At the transition-state theory on ωB97M-V//r2SCAN+rVV10 level, the ligand transfer F* + GeCl4 → Cl* + GeFCl3, which hands Cl to a top Si atom (originally bonded to 3 O and 1 F) on amorphous SiO2 with 4.1 F/nm² (cell area 1.45 nm²) (remark: r2SCAN+rVV10 missed its lab check on barriers; one patch of a glass that a learned potential made; the surface is metastable, as it has a lower form) shows a log10 of the rate in s⁻¹ at which a free site reacts over the barrier with the gas at 1 Torr, 150 °C of -18.4, a log10 of the rate in s⁻¹ at which a free site reacts over the barrier with the gas at 1 Torr, 250 °C of -14.7, a log10 of the rate in s⁻¹ at which a free site reacts over the barrier with the gas at 1 Torr, 350 °C of -12.2, a log10 of the kinetic constant in s⁻¹ for the adsorbed molecule passing over the barrier at 150 °C of -13.4, a log10 of the kinetic constant in s⁻¹ for the adsorbed molecule passing over the barrier at 250 °C of -8.6 and a log10 of the kinetic constant in s⁻¹ for the adsorbed molecule passing over the barrier at 350 °C of -5.3.